* CrPAs in C2/m, (100) surface, 3.6 Å film: DFT (PBEsol) (remark: doubtful) density of states N(E) averaged over approximately EF ± 0.2 eV 0.823 states/eV per atom